Computed values

When substitutional tin on the arsenic site (SnAs) (next to 1 Al and 3 Ga) in Al3Ga3P4As2 in Pm (site fraction 1/4) is calculated with DFT (PBEsol) (remark: doubtful), the net spin moment of the cell is 0.088 μB and the largest spin moment on one atom is 0.015 μB. We ran DFT (r2SCAN) on Mg substituting for W in Ba2WO5 in Pnma (1 in 4) and found that its net spin moment of the cell is 4 μB and its largest spin moment on one atom is 0.880 μB. We ran r2SCAN+D3(BJ) on substitutional titanium on the bismuth site (TiBi) (next to 6 Te) in Bi2Sb4Se3Te6 in P3m1 (site fraction 1/6) and found that its net spin moment of the cell is 0.999 μB and its largest spin moment on one atom is 0.938 μB. We ran AM05 on substitutional magnesium on the iron site (MgFe) in Ir3Fe in Pm-3m (site fraction 1/8) (remark: doubtful) and found that its net spin moment of the cell is 16.09 μB. We ran r2SCAN+D4 on substitutional silver on the magnesium site (AgMg) in Zn2MgS2Se in Cm (site fraction 1/6) (remark: doubtful: the moment doesn't fit the electron count, so bands are partly filled on this k-mesh) and found that its net spin moment of the cell is 0.861 μB and its largest spin moment on one atom is 0.167 μB. We ran DFT (r2SCAN) on a neutral vacant gallium site (VGa) (site 1 of 2) in Al3Ga2In3N8 in Cmm2 (32-site supercell) (remark: doubtful: the cell, or its vacuum, may be too small for this result) and found that its net spin moment of the cell is 0.999 μB and its largest spin moment on one atom is 0.344 μB. We ran r2SCAN+rVV10 on a neutral fluorine interstitial (F_{i}) in MnScF5 in C2/c (28-site supercell) and found that its net spin moment of the cell is 19 μB and its largest spin moment on one atom is 4.205 μB. When a neutral vacant tin site (VSn) in Cr3Sn2Se8 in C2/m (26-site supercell) is calculated with HSEsol, the net spin moment of the cell is 15.55 μB and the largest spin moment on one atom is 3.286 μB. When a neutral vacant antimony site (VSb) (site 6 of 6) in Al5InSb6 in Pm (48-site supercell) is calculated with DFT (r2SCAN), the net spin moment of the cell is 1 μB and the largest spin moment on one atom is 0.152 μB. We ran DFT (PBEsol) on a neutral Ca vacancy in CaRuO4 in I41 (24-atom cell) (remark: doubtful) and found that its net spin moment of the cell is 0.226 μB and its largest spin moment on one atom is 0.597 μB. We ran DFT (LDA) on substitutional molybdenum on the tin site (MoSn) in stannite copper zinc tin selenide (site fraction 1/5) and found that its net spin moment of the cell is 1.932 μB and its largest spin moment on one atom is 1.260 μB. We ran r2SCAN+rVV10 on a neutral vacant titanium site (VTi) (next to 1 F and 5 O) in Ti4Pb2O9F2 in C2/m (34-site supercell) and found that its net spin moment of the cell is 2 μB and its largest spin moment on one atom is 0.778 μB. When a neutral vacant silicon site (VSi) (site 2 of 5) in SnSi11 in P31m (36-site supercell) is calculated with hybrid DFT (HSE06) (remark: doubtful), the net spin moment of the cell is 0.252 μB and the largest spin moment on one atom is 0.036 μB. We ran LAK on substitutional zirconium on the calcium site (ZrCa) (6-fold site) in IrCa4O6 in R-3c (site fraction 1/16) and found that its net spin moment of the cell is 2 μB and its largest spin moment on one atom is 0.557 μB. When substitutional iron on the aluminum site (FeAl) in AlWO4 in C2/m (site fraction 1/8) is calculated with hybrid DFT (HSE06), the net spin moment of the cell is 3 μB and the largest spin moment on one atom is 2.978 μB. When a neutral vacant tellurium site (VTe) (site 1 of 2) in CuBa2TeO6 in C2/m (40-site supercell) is calculated with r2SCAN+D3(BJ)-ATM, the net spin moment of the cell is 2 μB and the largest spin moment on one atom is 0.659 μB.